Calculated properties

formula  symmetry  method  volume [Å³/atom]
Ba1 O7 Sr2 Ti2  I4/mmm, #139  HSE06  13.2